Simulation summary

formula & symmetry & theory & result \\
\hline
MnNi$_5$Al$_4$ & P4/mmm & r²SCAN & Ni–Al nearest-neighbor distance 2.47 Å; Mn–Ni nearest-neighbor distance 2.52 Å \\
K$_2$PbNpCl$_8$ & P2/m & r2SCAN+rVV10 & Np–Cl nearest-neighbor distance 2.69 Å; Pb–Cl nearest-neighbor distance 2.94 Å; K–Cl nearest-neighbor distance 3.06 Å \\
Co$_6$Ge$_2$B & Amm2 & r²SCAN & Co–B nearest-neighbor distance 2.04 Å; Co–Ge nearest-neighbor distance 2.39 Å \\
Sr$_8$Ag$_2$P & C2/m & r2SCAN+rVV10 & distance between nearest silver atoms 2.87 Å; Sr–P nearest-neighbor distance 2.94 Å; Sr–Ag nearest-neighbor distance 3.19 Å \\